Calculated properties

Li3NbS3Te (R3m) / r2SCAN (remark: without LO-TO splitting) / highest zone-center phonon: 477 cm-1
ε-Ti2N (P42/mnm) / vdW-DF / density of states within about 0.4 eV of the Fermi level: 0.558 states/eV per atom
indium nitride (P63/mmc) / r2SCAN / density: 8.251 g/cm³ / mean distance to the nearest neighbour: 2.351 Å / lattice constant a: 3.257 Å / lattice constant c: 5.643 Å / mean distance from the In site to its 6 nearest neighbours: 2.351 Å [observed: InN (wurtzite, P63mc): density = 6810 kg/m³ (300 K)]
ordered GaP0.8As0.2 (I-4m2) / PBEsol (remark: without LO-TO splitting) / highest zone-center phonon: 378 cm-1